Within r2SCAN meta-GGA, TaCrGaC (tantalum chromium gallium carbide) (P3̄m1) is found to have a real permittivity ε′ at 633 nm of 5.1 and an imaginary permittivity ε″ at 633 nm of 20.

SrLuCuSe₃ (strontium lutetium copper selenide) (Cmcm) was studied in r2SCAN meta-GGA, where its centroid of the occupied Se 4p PDOS (E_VBM = 0) equals -2.96 eV.

Within r2SCAN+rVV10, CsCdIBr₂ (P2₁/m) is found to have a number of electrons in occupied 5p states per Cs atom of 6.0, a centroid of the occupied Cs 5p PDOS (E_VBM = 0) of -6.79 eV, a number of electrons in occupied 4d states per Cd atom of 10, a centroid of the occupied Cd 4d PDOS (E_VBM = 0) of -7.28 eV, a number of electrons in occupied 5p states per I atom of 5.6 and a centroid of the occupied I 5p PDOS (E_VBM = 0) of -0.70 eV.

Y₆NiRu₅ intermetallic (Cmmm) was studied in r2SCAN meta-GGA, where its calculated band gap equals 0.00 eV.

Within r2SCAN meta-GGA, Zr₂ZnAs (zirconium zinc arsenide) (Amm2) is found to have an abs(CQ) for As of 34.5 MHz and a frequency of the uppermost As NQR line of 17.7 MHz.

Within r2SCAN meta-GGA, Cm₂O₂S (P3̄m1) is found to have an energy separation to the next valence band of the same spin of 0.00 eV.

Within r2SCAN meta-GGA, Co₂TaAl intermetallic (P4/mmm) is found to have an ε2 at 3 eV excluding the intraband (Drude) term of 19 and an ε2 at 5 eV excluding the intraband (Drude) term of 13.

Ca₂Mg₂Ni₁₅ intermetallic (R3̄m) was studied in r2SCAN meta-GGA, where its formation enthalpy equals -0.07 eV atom⁻¹.

Within r2SCAN+U+rVV10, potassium tetrachlorocobaltate(II) (K₂CoCl₄) (P2₁/c) is found to have a maximum spin moment within an atomic sphere of 2.58 μB, an avg. spin splitting (VBM − 1 eV to VBM) of 0.009 eV, an average spin splitting within 1 eV above the conduction band minimum of 0.004 eV and an energy by which the best altermagnetic configuration is favored over the best non-altermagnetic one of 0.0 meV per magnetic atom.

Sc₅Ga₂Ge (scandium gallium germanide) (I4/mcm) was studied in r2SCAN meta-GGA, where its number of electrons in occupied 4s states per Ge atom equals 1.5, its centroid of the occupied Ge 4s PDOS (EF = 0) equals -8.67 eV, its number of electrons in occupied 4p states per Ge atom equals 3.5 and its centroid of the occupied Ge 4p PDOS (EF = 0) equals -2.49 eV.

RbGaBP2O8(OH) (P21/c) was studied in r2SCAN meta-GGA, where its electron DOS effective mass equals 0.53 mₑ, its effective conduction band density of states (300 K) equals 9.6e+18 cm⁻³, its energy difference between the first and second conduction bands equals 1.36 eV, its hole mass equals 6.1 mₑ, its effective hole mass for density of states calculations equals 10 mₑ and its effective DOS Nv (T = 300 K) equals 8.1e+20 cm⁻³.

La₃WN₅ (lanthanum tungsten nitride) (I4/mcm) was studied in r2SCAN shifted to the HSE06 gap, where its n(0) equals 2.82, its high-frequency relative permittivity equals 7.98, its RI at 589 nm equals 3.11, its long-wavelength refractive-index anisotropy equals 0.065, its optical anisotropy Δn (589 nm) equals 0.134 and its direct-transition absorption onset at α = 1 × 10⁴ cm⁻¹ equals 2.30 eV.

Within r2SCAN meta-GGA, Mg₃Pt₂Au intermetallic (P4/mmm) is found to have a shear modulus of 50.1 GPa, a Young's modulus of 132 GPa, a Poisson's ratio of 0.31, a crystal density of 11.3 g/cm^3, a B of 118 GPa and a universal anisotropy index (5G_V/GR + KV/KR − 6) of 1.2.

Ta₂VMn intermetallic (P4/mmm) was studied in r2SCAN meta-GGA, where its real permittivity ε′ at 633 nm equals 3.9 and its imaginary permittivity ε″ at 633 nm equals 24.

Y₃ZrAl₈ intermetallic (P3m1) was studied in r2SCAN meta-GGA, where its plasma energy equals 3.07 eV, its root mean square (RMS) electron velocity on the Fermi surface equals 3.76 ×10⁵ m/s, its product of resistivity and mean free path equals 21.3 ×10⁻¹⁶ Ω m², its minimum plasma frequency equals 2.60 eV, its maximum plasma frequency equals 3.28 eV and its ρλ product along the best axis equals 18.1 ×10⁻¹⁶ Ω m².

Within r2SCAN meta-GGA, Ni₈PtGe₂ (nickel platinum germanide) (Immm) is found to have a calculated band gap of 0.00 eV.

Within r2SCAN+rVV10, Cd₂PbAs₂ (cadmium lead arsenide) (P3̄m1) is found to have a L* of 80, a color coordinate a* of -3, a yellowness (b*) of -5 and a chroma C* of 6.

Within r2SCAN meta-GGA, Ti₂Co₃Ni₃ intermetallic (Pmmm) is found to have a mean atomic volume of 11.4 Å³/atom.

CrSnVO₆ (chromium tin vanadium oxide) (P4₂nm) was studied in r2SCAN+U, where its electric field gradient Vzz at Cr equals -0.82 ×10²¹ V/m², its asymmetry parameter η of the Cr EFG tensor equals 0.62, its abs(CQ) for Cr equals 2.99 MHz, its frequency of the uppermost Cr NQR line equals 1.59 MHz, its electric field gradient Vzz at Sn equals -3.78 ×10²¹ V/m² and its asymmetry parameter η of the Sn EFG tensor equals 0.30.

Within HSE06 hybrid DFT, C₉H₉ClCuN₅ (P1̄) is found to have a calculated band gap of 3.79 eV.

Within r2SCAN+rVV10, In₂NpCl₈ (indium neptunium chloride) (C2/m) is found to have a net magnetization of 0.27 μB per atom.

PSeBr (P2₁/c) was studied in r2SCAN+rVV10 shifted to the HSE06 gap, where its n(0) equals 2.44, its high-frequency relative permittivity equals 5.96, its RI at 589 nm equals 2.62, its long-wavelength refractive-index anisotropy equals 0.274, its optical anisotropy Δn (589 nm) equals 0.344 and its direct-transition absorption onset at α = 1 × 10⁴ cm⁻¹ equals 2.73 eV.

Ca₃Au₄Bi intermetallic (R3̄m) was studied in r2SCAN meta-GGA, where its formation enthalpy equals -0.73 eV atom⁻¹.

Within r2SCAN meta-GGA, Y₅Ru₄In intermetallic (P4/mmm) is found to have a (ρλ)_max (worst transport axis) of 15.7 ×10⁻¹⁶ Ω m².

Within r2SCAN+U shifted to the HSE06 gap, Na₂TiV₂O₆ (sodium titanium vanadium oxide) (C2/m) is found to have a n(0) of 2.03, a high-frequency relative permittivity of 4.14, a RI at 589 nm of 2.14, a long-wavelength refractive-index anisotropy of 0.359, an optical anisotropy Δn (589 nm) of 0.499 and a direct-transition absorption onset at α = 1 × 10⁴ cm⁻¹ of 2.68 eV.

Within r2SCAN+rVV10, hannayite ((NH₄)₂Mg₃(HPO₄)₄·8H₂O) is found to have a stiffness coefficient c44 of 23.5 GPa, a stiffness coefficient c55 of 21.0 GPa, a stiffness coefficient c66 of 21.0 GPa, a stiffness coefficient c14 of 1.9 GPa, a stiffness coefficient c15 of -2.6 GPa and a stiffness coefficient c16 of -0.5 GPa.

Within r2SCAN meta-GGA, Fe₂AlB₂ (iron aluminum boride) (P4/mbm) (remark: metallic, and in good metals electrons carry most of the heat) is found to have a B/G of 1.47, a speed of longitudinal sound waves of 8.97 km s⁻¹, a vt of 5.36 km s⁻¹, an average sound speed v_avg of 5.93 km s⁻¹, a T_Debye of 855 K and a κ_min of 2.6 W/m-K.

Co₂PdSn₄ intermetallic (R3̄m) was studied in r2SCAN meta-GGA, where its formation enthalpy equals -0.05 eV atom⁻¹.

Nb8W2Mo (C2/m) was studied in r2SCAN meta-GGA, where its ε2 at 3 eV excluding the intraband (Drude) term equals 20 and its ε2 at 5 eV excluding the intraband (Drude) term equals 24.

Within r2SCAN+rVV10, Sr₃Er₂UAs₆ (strontium erbium uranium arsenide) (C2/m) is found to have an electron effective mass of 22.00 mₑ.

MnCo₃B₄ (manganese cobalt boride) (Pm) was studied in r2SCAN meta-GGA (remark: metallic, and in good metals electrons carry most of the heat), where its B/G equals 1.89, its speed of longitudinal sound waves equals 7.93 km s⁻¹, its vt equals 4.42 km s⁻¹, its average sound speed v_avg equals 4.92 km s⁻¹, its T_Debye equals 738 K and its κ_min equals 2.4 W/m-K.

Within r2SCAN shifted to the HSE06 gap, Sr₅Mn₂N₆ (strontium manganese nitride) (C2/c) is found to have a calculated absorption onset energy minus bandgap of 0.10 eV, a direct-transition absorption onset at α = 10 × 10⁴ cm⁻¹ of 2.28 eV, a coefficient of direct absorption for 589 nm light of 6.1 per μm and a η_max of an ideal 0.5 μm thick solar cell (direct transitions only) of 27.7 %.